First-principles data

DFT (LDA) predicts that monoclinic TiTaAl₂C₄ (space group C2/m, monoclinic) has an electronic density of states near the Fermi level (within about 0.2 eV) of 0.339 states/eV per atom.
DFT-r2SCAN gives a neutral Sn-on-Rh antisite (Sn(Rh)) (9-fold site) in hexagonal HfRhSn (space group P6̄2c, hexagonal) (36-atom simulation cell) an average outward breathing displacement of the defect's nearest neighbours of 0.139 Å and a displacement d_max of the most displaced host atom of 0.196 Å.
HLE17 predicts that a two-dimensional (2D) nanosheet of orthorhombic BaSeS (space group Cmcm, orthorhombic) (2-layer slab) has an electron affinity χ of 4.13 eV.
DFT-r2SCAN predicts that Y2AuZn (space group P4/mmm) has an electronic density of states near the Fermi level (within about 0.4 eV) of 0.615 states/eV per atom.
rVV10 predicts that trigonal Lu₂CAt₂ (space group P3̄m1, trigonal) has a lowest optical phonon frequency at Γ (imaginary shown as negative) of 41.43 cm^-1.
DFT-HSE06 gives cubic NiSb₂ (space group Pa3̄, cubic) an electronic density of states near the Fermi level (within about 0.4 eV) of 0.254 states/eV per atom.
DFT-HSE06 gives orthorhombic HfZr₅In₆ (space group Immm, orthorhombic) an electronic density of states near the Fermi level (within about 0.4 eV) of 0.501 states/eV per atom.
r2SCAN+D3(BJ) gives As substituting for S in AgBiSBr2 (space group Cmcm) (1 in 6) an a-axis lattice constant of 4.053 Å, a lattice parameter b of 13.99 Å, a c-axis length of 9.228 Å, an average distance from the dopant site to its 4 nearest neighbors of 2.639 Å and a change in cell volume per atom of 0.864 %.
DFT-HSE06 gives a (110) slab of cubic PdAgZn₂ (space group Fm3̄m, cubic) (thickness t = 6.5 Å) (remark: doubtful: it includes the strain energy of another functional's geometry) a surface energy γ of 1.00 J m-2.
DFT-PBEsol gives a neutral Zr-on-Hf antisite (Zr(Hf)) in hexagonal HfZr₂ (space group P6/mmm, hexagonal) (supercell of 36 atoms, under zirconium-rich conditions) a formation energy of -0.03 eV.
DFT-HSE06 predicts that a (112̄0) slab of rhombohedral CdHg₂Zn₂S₅ (space group R3m, rhombohedral) (thickness t = 6.0 Å) has a surface energy γ of 0.31 J m-2.
MACE-MPA-0 (machine-learned potential) gives a neutral N vacancy (V(N)) (site 4 of 4) in rhombohedral InAl₂N₃ (space group R3, rhombohedral) (24-atom simulation cell, with respect to the elemental phases) a formation energy of 4.92 eV.